Calculated properties

At the DFT-r2SCAN level, Ar at a vacancy trap on the Co sublattice of CoSi2 [Fm-3m, cubic] (Ar next to 8 Si) shows a minimum Ar-Si distance of 2.74 Å and a distance from Ar to the nearest ideal Co lattice site (vacant) of 0.00 Å.
At the PBEsol (partly with r2SCAN force constants) + T-matrix and Boltzmann transport level, Si on Al's site in AlSb [F-43m] (charge -1, Si relaxed off the site, like an interstitial beside a vacancy, no free-carrier scattering, 1e20 defects/cm³) (remark: the same calculation in r2SCAN missed its lab check on dopants that give free carriers; the defect's scattering is probably a little low; from a small supercell, whose images affect the defect strongly) shows an average inverse phonon lifetime due to defects at 0.5 THz of 0.25 ns⁻¹, an average inverse phonon lifetime due to defects at 1 THz of 17 ns⁻¹, an average inverse phonon lifetime due to defects at 1.5 THz of 90 ns⁻¹, an average inverse phonon lifetime due to defects at 2 THz of 87 ns⁻¹ and an average inverse phonon lifetime due to defects at 3 THz of 83 ns⁻¹.
According to r2SCAN ΔSCF on r2SCAN+rVV10 geometries, a C atom (bonded to 3 H and C; C-C 1.53 Å; one of 3 alike) of intact adsorbed SiH3(NiPr2) on clean (10-10)-oriented AlN surface (coverage 1.08 per nm²) (remark: its lab check passed, but had no case like this; at best metastable, as a reacted form is lower) has a C 1s core ionization energy (relative to the vacuum level of the surface with no adsorbate, calibrated using one experimental peak) of 290.68 eV.
At the LC-ωPBE-D3(BJ)/SMD//B3LYP-D4 level, W–O bond scission in aqueous WO2(OH)-OWO2OH, a molecular model of WO3, by H2O with the aid of NH3 (3 further explicit waters, etchant at 1 mol/L, hydrolysis) (remark: this method missed its lab check; includes the metal's uptake of water; the metal may hold too few waters; forms with a further bridge, which can be much lower, were left out) shows a ΔG_PC relative to isolated reactants (T = 25 °C) of -58.8 kJ/mol.
According to r2SCAN+rVV10, a C atom (in a molecule with no bond to the surface; bonded to 3 H and Si; one of 6 alike) of intact adsorbed SiMe3(NHSiMe3) on clean (100)-oriented MgO surface (coverage 0.71 per nm²) has a C-H bond length (min) of 1.09 Å, a distance from C to its farthest bonded H neighbor of 1.10 Å, a bonded C–Si distance of 1.87 Å and a vertical distance above the highest heavy atom of the adsorbate-free surface of 3.1 Å.
According to detailed balance with unit sticking on rev-vdW-DF2, Cu(acac)2 adsorbed on Al-terminated θ-CuAl2(001) (acac: acetylacetonate) (remark: this method missed its lab check on binding energies; the surface itself rearranges) has a log10(k_d/s⁻¹) for desorption at 200 °C of -29.0, a log10(k_d/s⁻¹) for desorption at 300 °C of -20.4 and a log10(k_d/s⁻¹) for desorption at 400 °C of -14.5.
According to DFT-HSE06, interstitial Ag (Ag_i) in 4H-SiC [P63mc, hexagonal] (4H polytype, charge 0, spin 1/2, about Cs symmetry, nucleus: Si with 4 C at 1.85 to 1.91 Å and 1 Si at 2.44 Å, 2.44 Å from the atom with the most spin) (remark: this charge is never the stable one; the isotropic part lacks core polarization) has a ²⁹Si HFC A_xx (principal value of smallest magnitude) of -23.7 MHz, a ²⁹Si hyperfine parameter A_2 (principal values ordered by magnitude) of -23.8 MHz and a silicon-29 hyperfine interaction along the principal axis of strongest coupling of -25.7 MHz.
According to DFT-PBEsol, the band of the Al-C stretch of CH3 bonded to Al and Hf (mixed with the Al-O stretch of OH bonded to Al and Hf; one mode per cell) at the reacting site after the step O-H* + AlMe3 → O-AlMe2* + CH4 on hydroxylated monoclinic HfO2(-111) with terminal and bridging OH densities of 2.3 and 2.3 nm⁻² respectively (1.3 nm² cell) (remark: such values missed their lab check in r2SCAN+rVV10; the product may have lower forms) has a harmonic wavenumber of 512 1/cm.
According to DFT-PBEsol, randomly distributed Si_Co substitutional defects in Co2Si [Pnma, orthorhombic] (12.0 per 100 lattice sites, or 18% of the Co sites, begun with parallel moments) (remark: a cell changed shape, which a film might not allow) has a ρ of 6.99 g/cm3 and a volume change relative to the perfect crystal with the same number of lattice sites (uncertainty at least 0.5 percentage points) of 4.5 %.
According to PBEsol ΔSCF on r2SCAN geometries, a Hf atom (bonded to 5 O at 1.94 to 2.25 Å and 1 H at 2.21 Å; bonded to the added H; 3.0 Å into the monoclinic HfO2(010) from the electrode's outer plane) at H on O's site (2.0 Å into the monoclinic HfO2(010) from the electrode's outer plane) in a stack of monoclinic HfO2(010) between TiN(001) electrodes with 3.7 more O per nm² (remark: atoms' shifts narrowly missed their lab check; one small model of the interface; the frozen core made Hf's shifts 21% too large in test molecules) has an E_B(Hf 4f, with defect) − E_B(Hf 4f, same atom without defect) of 0.03 eV, a Hf 4f core-level shift in the initial-state approximation, with respect to the same atom in the absence of the defect of 0.15 eV and a core-hole screening contribution to the Hf 4f shift with respect to the same atom in the absence of the defect of -0.12 eV.
At the harmonic transition-state theory on r2SCAN+rVV10//rev-vdW-DF2 level, the reaction CH2OH* → CHOH* + H* on Al-terminated Ni2Al3(10-11) (remark: the same calculation in rev-vdW-DF2 missed its lab check on barriers) shows a log10 of the rate constant of the forward reaction in s⁻¹ at 200 °C of -4.3, a log10 of the rate constant of the forward reaction in s⁻¹ at 300 °C of -1.2, a log10 of the rate constant of the forward reaction in s⁻¹ at 400 °C of 1.0 and a log10 of the backward rate constant in site⁻¹ s⁻¹ at 300 °C and unit coverages of 2.4.
At the transition-state theory on HSE06-D3(BJ)//r2SCAN+rVV10 with a ωB97M-V cluster correction level, the etch step (*Si)2(*SiH)Si• + NF3(g) → (*Si)2(*SiH)SiF + NF2(g) (the dangling bond taking F from NF3) on dimerized Si(100)-(2×1) with one terminal Si-H bond per dimer atom (1.18 nm² cell) (remark: r2SCAN+rVV10 missed its lab check on barriers; semilocal DFT tends to lower or remove radicals' barriers) shows a common logarithm of the rate in s⁻¹ per empty site for crossing the barrier from the gas at 1 Torr and 25 °C of -1.3, a common logarithm of the rate in s⁻¹ per empty site for crossing the barrier from the gas at 1 Torr and 250 °C of 0.6, a common logarithm of the rate in s⁻¹ per empty site for crossing the barrier from the gas at 1 Torr and 600 °C of 1.9 and a log10 of the rate constant in s⁻¹ for reaction from the adsorbed state at 25 °C of 7.5.
At the r2SCAN+rVV10 level, a free-standing wurtzite (P6_3mc) GaN(0001) slab with 6 cation layers (2×2 cell, with 1 × (NH2⁻ added on the positive face and H⁺ added on the negative face) per 35 Å² cell) (remark: not checked against measurements; without spin, though a triplet is lower in r2SCAN+rVV10; it may have no barrier to the lower form; only metastable) shows an interlayer relaxation between cation layers 1 and 2 relative to the bulk (numbered from the positive polar surface) of 0.2 %, an interlayer relaxation between cation layers 2 and 3 relative to the bulk (numbered from the positive polar surface) of -0.3 %, an interlayer relaxation between cation layers 3 and 4 relative to the bulk (numbered from the positive polar surface) of -0.5 %, an interlayer relaxation between cation layers 4 and 5 relative to the bulk (numbered from the positive polar surface) of -0.3 % and an interlayer relaxation between cation layers 5 and 6 relative to the bulk (numbered from the positive polar surface) of 0.2 %.
At the LAK on r2SCAN geometries level, an O atom (bonded to 1 In and 2 Ga; 3.12 Å from the defect) (the higher in coupling of 2 such) at interstitial H (charge -1; as a hydroxyl; nearest metals Ga at 2.4 Å, In at 2.6 Å, Ga at 2.7 Å, Ga at 2.9 Å and Ga at 2.9 Å) in amorphous indium-gallium oxide (1:5 In:Ga) (remark: such values missed their lab check; a learned potential made the glass; metals trap two of the electrons, and in HSE06 such forms are almost never as stable as charge +1) shows a ¹⁷O QCC (C_Q) of 5.42 MHz.
According to DFT-HSE06, the C–S complex (C_i–S_C) in diamond (C) (charge +1, spin 1/2, about C1 symmetry, nucleus: S with 5 C at 1.65 to 1.78 Å, part of the defect, 2.79 Å from the atom with the most spin) has an e²Qq/h of ³³S of 6.00 MHz, a quadrupole asymmetry parameter of 0.72, a site spin magnetisation (Voronoi-cell integration) of 0.012 electrons, a spin-up minus spin-down p occupation in the atom's PAW sphere of 0.005 electrons and a d-orbital spin population in the atom's PAW sphere of 0.006 electrons.
According to LAK on r2SCAN geometries, a Ga atom (neighbours O at 1.83, 1.83, 1.85 and 1.86 Å; nearest metal Ga at 3.01 Å; 4.53 Å from the defect) at an O vacancy holding one H (charge 0; as H on metal; the missing O was bonded to 3 Ga; nearest metals Ga at 1.6 Å, Ga at 1.7 Å, Ga at 2.3 Å, Ga at 3.3 Å and Ga at 3.4 Å) in amorphous gallium-zinc oxide (5:1 Ga:Zn) (remark: not checked against measurements; a learned potential made the glass; the isotropic part lacks core polarization; this form is never the stable one in HSE06) has an A_iso(⁶⁹Ga) of 34.0 MHz, a principal hyperfine parameter A_ii(⁶⁹Ga), smallest by absolute value of 32.5 MHz, an intermediate-magnitude ⁶⁹Ga A-tensor principal component of 32.6 MHz and a principal ⁶⁹Ga hyperfine coupling constant of largest magnitude of 36.9 MHz.
At the DFT-r2SCAN level, S at the coincidence interface of Ru(0001) with N-terminated wurtzite AlN(000-1) (one solute atom per 0.76 nm², matched at 4:3 surface cells, rotated by 30°, AlN strained by 0.5% and 0.5%) (remark: not checked against measurements; an idealized interface, with no sites tried inside the AlN) shows a solute segregation energy to the free Ru fracture surface relative to a substitutional site in bulk Ru (negative if bound) of -4.79 eV.
According to HSE06 (partly with r2SCAN force constants) + T-matrix and Boltzmann transport, V_Zn in ZnSe (charge -2, no free-carrier scattering, 1e20 defects/cm³) (remark: the same calculation in r2SCAN missed its lab check on dopants that give free carriers; the defect's scattering is probably a little low; a lower structure may have been missed; this charge state may not be the stable one) has an average inverse phonon lifetime due to defects at 0.5 THz of 0.20 ns⁻¹, an average inverse phonon lifetime due to defects at 1 THz of 4.3 ns⁻¹, an average inverse phonon lifetime due to defects at 1.5 THz of 29 ns⁻¹, an average inverse phonon lifetime due to defects at 2 THz of 53 ns⁻¹ and an average inverse phonon lifetime due to defects at 3 THz of 87 ns⁻¹.
According to LAK with a full core hole on r2SCAN geometries, an O atom (neighbours Zn at 1.91 Å (which has 3 O), Zn at 1.98 Å (4 O), Zn at 2.05 Å (4 O), In at 2.27 Å (5 O); 1.65 Å from the defect) at an O vacancy (charge +2; the missing O was bonded to 4 Zn; nearest metals Zn at 1.9 Å, Zn at 2.2 Å, Zn at 2.5 Å, Zn at 2.5 Å and Zn at 3.3 Å) in amorphous indium-zinc oxide (1:5 In:Zn) (1 eV broadening, energy scale calibrated to ZnO's measured peak) (remark: such values missed their lab check; a learned potential made the glass) has an oxygen K-edge XAS onset (0.25 Mb cross-section threshold) of 531.89 eV, a centre of gravity of the oxygen K-edge X-ray absorption spectrum over 528–548 eV of 538.53 eV, an O K-edge XANES peak energy (peak 1 of 3) of 533.7 eV, a photon energy of O K-edge absorption peak 2 of 3 of 538.7 eV and a hν at O K-edge XAS peak 3 of 3 of 546.6 eV.
At the DFT-r2SCAN level, vacancy-assisted La migration in Ta [Im-3m, cubic] (on Ta's site, paired with a vacancy of Ta) (remark: not checked against measurements) shows a migration energy for three-dimensional diffusion of 1.60 eV, a highest saddle-point energy for solute jumps, relative to the most stable solute–vacancy pair of 1.60 eV and a binding energy of the solute–vacancy pair (positive values mean binding) of 1.50 eV.
According to RPBE//rev-vdW-DF2, *IrF6 → *IrF5 + *F on Ir(111) predosed with zinc to 15.5 atoms nm⁻² (1.03 nm² cell) (remark: it binds differently on the clean surface) has a coverage-induced shift of the transition-state energy from its clean-surface value, both relative to the gas phase of -1.25 eV.
At the rev-vdW-DF2//r2SCAN+rVV10 level, the reaction Fe* + CH3CN(g) → Fe(CH3CN)* at a top Fe atom (originally bonded to 5 Cl) on (10-14) surface of FeCl2 (1.50 nm² cell) (remark: not checked against measurements; its electronic state is in doubt) shows a ligand-uptake reaction energy of -0.69 eV.
According to RPBE//r2SCAN+rVV10, the etch step *MoI + *I → MoI2(g) (the Mo is an adatom, and takes I from the terrace) on I-covered Mo(110) (0.9 I atoms per nm² on the terrace) (1.12 nm² cell) (remark: not checked against measurements; a higher saddle may lie on the way; the open-shell product is less sure) has a max_(i<j) (E_j − E_i) along the reaction path, including desorption of 5.21 eV.
According to r2SCAN+rVV10, a Ni monomer on W(211) (remark: this method missed its lab check on metal adatoms; the program warned about an electronic state; the slab's magnetism may be an artefact) has an E_ad, free-atom reference (negative for exothermic adsorption) of -5.062 eV.
At the r2SCAN+rVV10 on r2SCAN geometries level, a-SiO2 with one OH per six Si and one extra Ag atom (charge -1, Fermi level at mid-gap, mean over cells' lowest sites) (remark: not checked against measurements; the glass is a bond-switching model) shows an insertion energy relative to bulk Ag of 3.44 eV and an incorporation energy relative to an isolated Ag atom of 0.27 eV.
At the LAK with a full core hole on r2SCAN geometries level, an O atom (neighbours Zn at 1.91 Å (which has 4 O), Zn at 2.00 Å (4 O), Zn at 2.11 Å (4 O), In at 2.16 Å (6 O)) in a-In–Ga–Zn–O with cation ratio In:Ga:Zn = 1:1:4 (defect-free, quenched sample 5, 1 eV broadening, energy scale calibrated to ZnO's measured peak) (remark: such values missed their lab check; a learned potential made the glass) shows an oxygen K-edge XAS onset (0.25 Mb cross-section threshold) of 532.07 eV, a centre of gravity of the oxygen K-edge X-ray absorption spectrum over 528–548 eV of 538.45 eV and an O K-edge XAS peak position (only peak) of 534.3 eV.
At the r2SCAN with HSE06 band edges level, interstitial Mo (Mo_i) in rhombohedral BaTiO3 (remark: a lower state may be missing; the guest may have taken a host atom's site; a further charge may be stable) shows a most positive stable charge of 6 e.
At the binary-encounter-Bethe (BEB) theory on G0W0 levels//ωB97X-D3(BJ) level, gaseous FeCp (name: (cyclopentadienyl)iron) (remark: not checked against measurements; a ground state's spin is unsure) shows a total ionization cross section at an incident electron energy of 8 eV of 0.279 Å², a total ionization cross section at an incident electron energy of 10 eV of 1.11 Å², a total ionization cross section at an incident electron energy of 12 eV of 2.13 Å², a total ionization cross section at an incident electron energy of 15 eV of 3.82 Å², a total ionization cross section at an incident electron energy of 20 eV of 6.87 Å² and a total ionization cross section at an incident electron energy of 30 eV of 11.3 Å².
According to r2SCAN ΔSCF on r2SCAN+rVV10 geometries, a Cl atom (bonded to 3 Co of the surface; one of 3 alike) of reacted PCl3 (split into P (on Co) and 3 × Cl (on Co)) on bare Co(0001) (coverage 1.19 per nm²) (remark: not checked against measurements; other products may be lower) has a Cl 2p3/2 BE shift (after adding the work function of the surface without adsorbates, reference: Cl attached to P in PCl3 vapor) of -2.80 eV, a Cl 2p3/2 BE shift, initial-state part (adsorbate-free surface WF added, reference: Cl bonded to P in gas-phase PCl3) of 0.11 eV and a Cl 2p3/2 BE shift due to final-state effects, referenced to Cl bound to P in PCl3 vapor (WF of the adsorbate-free surface added to the BE) of -2.91 eV.
At the r2SCAN+rVV10 level, the etch step CHF3(g) → CF2 (near the surface, with no covalent bond to it) + F (on 1 Ti) + H (on 1 O), with the surface's Ti-O parted (CHF3 breaking its C-F bond) on anatase TiO2(001) without adsorbates (1.28 nm² cell) (remark: not checked against measurements; a higher saddle may lie on the way; other bonds change too; the saddle covers only a later part of the step; the saddle covers only part of the step; the surface is metastable, as it has a lower form) shows a reverse barrier of 0.17 eV.
According to r2SCAN ΔSCF on r2SCAN+rVV10 geometries, a Si atom (bonded to 2 N and 2 C) of intact adsorbed SiMe2(NMe2)2 on clean (111) facet of bixbyite-structured In2O3 (coverage 0.56 per nm²) (remark: its lab check passed, but had no case like this) has a Si 2p3/2 core ionization energy (relative to the vacuum level of the surface with no adsorbate, calibrated using one experimental peak) of 107.08 eV.
According to DFT-r2SCAN, H interstitial near the amorphous ZrO2/amorphous Al2O3 interface (1.4 Å into the amorphous Al2O3 from interface 2, bonded to 1 O at charge +1, bonded to 1 Zr at charge -1, Fermi level at the VBM of amorphous ZrO2, against H2 molecules) (remark: one site in one model; includes a wider rearrangement of the stack; its depth differs with its charge; not checked against measurements) has a defect formation energy in charge state +1 of -2.63 eV.